First-principles data

PBE predicts that theta-alumina (-1% uniaxial strain along [001]) has a mean electron effective mass of 0.37 electron masses.